First-principles data

At the DFT-r2SCAN level, a-SiZrON (30 at.% Si, 6.6 at.% Zr, 43.7 at.% O and 19.7 at.% N) (remark: a learned potential made the glass) shows a total dielectric constant (electronic + ionic) of 7.83.
According to r2SCAN+D3, Ge35Te42.9Se22.1 glass (at.%) (remark: a learned potential made the glass) has a form. energy of -0.0275 eV per atom.
At the DFT-r2SCAN level, (La2O3)0.25(SrO)0.437(ZrO2)0.212(HfO2)0.1 glass (remark: a learned potential made the glass) shows a total dielectric constant (electronic + ionic) of 20.8.
According to r2SCAN with HSE06's shift, (SiO2)0.61(BaO)0.39 glass (remark: a learned potential made the glass) has a calculated Tauc gap of 6.11 eV and a n (λ = 633 nm) of 1.637.
At the r2SCAN with HSE06's shift level, (La2O3)0.353(HfO2)0.331(ZrO2)0.23(Sc2O3)0.086 glass (remark: a learned potential made the glass) shows a calculated Tauc gap of 5.19 eV and a n (λ = 633 nm) of 2.085.
At the DFT-r2SCAN level, (SiO2)0.663(ZrO2)0.213(B2O3)0.09(P2O5)0.034 glass (remark: a learned potential made the glass) shows a total dielectric constant (electronic + ionic) of 5.52.
According to r2SCAN+rVV10, amorphous Al59Zr17Ti16Sr8 oxide (remark: a learned potential made the glass) has a mass density (ρ) of 3.827 g/cm^3, a Young's modulus of 127 GPa, an average cation coordination number of 5.19, a bond length averaged over all bonds of 1.979 Å and an energy of formation from the elements of -3.33 eV per atom.
According to r2SCAN with HSE06's shift, amorphous As47S53 (remark: a learned potential made the glass) has a n (λ = 1550 nm) of 2.625.
At the DFT-r2SCAN level, amorphous Ta68Hf26W6 (remark: a learned potential made the glass) shows a mass density (ρ) of 15.47 g/cm^3, a mean coordination number of 12.6, a bond length averaged over all bonds of 3.024 Å and an energy of formation from the elements of 0.186 eV per atom.
At the r2SCAN with HSE06's shift level, Ge23Se53S24 glass (at.%) (remark: a learned potential made the glass) shows a n (λ = 1550 nm) of 2.328.
At the r2SCAN with HSE06's shift level, Si31Sb15Te54 glass (at.%) (remark: a learned potential made the glass) shows a n (λ = 1550 nm) of 3.417.
At the DFT-r2SCAN level, (In2O3)0.624(SiO2)0.205(Ga2O3)0.085(HfO2)0.085 glass (remark: a learned potential made the glass) shows a total dielectric constant (electronic + ionic) of 14.4.
At the r2SCAN+rVV10 level, amorphous Ge40S54Te6 (remark: a learned potential made the glass) shows a mass density (ρ) of 3.401 g/cm^3, a Young's modulus of 24.4 GPa, a mean coordination number of 2.76, a bond length averaged over all bonds of 2.310 Å and an energy of formation from the elements of -0.212 eV per atom.
At the r2SCAN with HSE06's shift level, Si0.95Ca0.05O0.743N0.805 glass (remark: a learned potential made the glass) shows a calculated Tauc gap of 5.27 eV and a n (λ = 633 nm) of 1.799.
According to r2SCAN+rVV10, (SnO2)0.781(SiO2)0.15(In2O3)0.07 glass (remark: a learned potential made the glass) has a mass density (ρ) of 6.048 g/cm^3, a Young's modulus of 111 GPa, an average cation coordination number of 5.62, a bond length averaged over all bonds of 2.036 Å and an energy of formation from the elements of -1.90 eV per atom.
According to r2SCAN with HSE06's shift, Ge24As10Te58Se8 glass (at.%) (remark: a learned potential made the glass) has a n (λ = 1550 nm) of 4.157.
According to r2SCAN+rVV10, amorphous Si33H26N23C18 at 2.713 g/cm³ (remark: a learned potential made the glass) has a Young's modulus of 211 GPa, a bond length averaged over all bonds of 1.808 Å, an energy of formation from the elements of -0.375 eV per atom and a hydrostatic pressure P of 5.1 GPa.
According to DFT-r2SCAN, non-crystalline Co60Ta11Fe9B20 (at.%) (remark: a learned potential made the glass) has a mass density (ρ) of 9.825 g/cm^3, a mean coordination number of 12.1, a bond length averaged over all bonds of 2.461 Å and an energy of formation from the elements of -0.0241 eV per atom.
According to r2SCAN with HSE06's shift, Ge37As17Se46 glass (at.%) (remark: a learned potential made the glass) has a n (λ = 1550 nm) of 3.190.
According to DFT-r2SCAN, (Ta2O5)0.384(Al2O3)0.216(HfO2)0.4 glass (remark: a learned potential made the glass) has a total dielectric constant (electronic + ionic) of 15.5.
According to r2SCAN with HSE06's shift, amorphous Ti59La36Ta5 oxide (remark: a learned potential made the glass) has a calculated Tauc gap of 4.28 eV and a n (λ = 633 nm) of 2.214.
At the DFT-r2SCAN level, (Ta2O5)0.55(ZnO)0.45 glass (remark: a learned potential made the glass) shows a total dielectric constant (electronic + ionic) of 18.5.
At the r2SCAN with HSE06's shift level, (SiO2)0.621(B2O3)0.242(BaO)0.137 glass (remark: a learned potential made the glass) shows a calculated Tauc gap of 6.80 eV and a n (λ = 633 nm) of 1.519.
At the r2SCAN with HSE06's shift level, (ZnO)0.64(ZrO2)0.2(SnO2)0.16 glass (remark: a learned potential made the glass) shows a n (λ = 633 nm) of 2.061.
At the r2SCAN+rVV10 level, (In2O3)0.739(SiO2)0.261 glass (remark: a learned potential made the glass) shows a mass density (ρ) of 6.212 g/cm^3, a Young's modulus of 105 GPa, an average cation coordination number of 5.42, a bond length averaged over all bonds of 2.102 Å and an energy of formation from the elements of -1.99 eV per atom.
According to DFT-r2SCAN, Si47C5N48 glass (at.%, 2.878 g/cc) (remark: a learned potential made the glass) has a total dielectric constant (electronic + ionic) of 9.96.
According to r2SCAN with HSE06's shift, (ZrO2)0.54(HfO2)0.23(MgO)0.23 glass (remark: a learned potential made the glass) has a calculated Tauc gap of 5.23 eV and a n (λ = 633 nm) of 2.071.
According to r2SCAN+rVV10, amorphous Hf85Pb15 oxide (remark: a learned potential made the glass) has a mass density (ρ) of 9.168 g/cm^3, a Young's modulus of 120 GPa, an average cation coordination number of 6.16, a bond length averaged over all bonds of 2.169 Å and an energy of formation from the elements of -3.44 eV per atom.
At the DFT-r2SCAN level, (ZrO2)0.91(TiO2)0.09 glass (remark: a learned potential made the glass) shows a total dielectric constant (electronic + ionic) of 24.1.
According to DFT-r2SCAN, As42Sb7Se13S38 glass (at.%) (remark: a learned potential made the glass) has a total dielectric constant (electronic + ionic) of 12.2.
At the r2SCAN+rVV10 level, (SnO2)0.876(Al2O3)0.124 glass (remark: a learned potential made the glass) shows a mass density (ρ) of 5.982 g/cm^3, a Young's modulus of 127 GPa, an average cation coordination number of 5.63, a bond length averaged over all bonds of 2.021 Å and an energy of formation from the elements of -2.01 eV per atom.
At the DFT-r2SCAN level, (Al2O3)0.404(SiO2)0.529(La2O3)0.066 glass (remark: a learned potential made the glass) shows a form. energy of -3.097 eV per atom.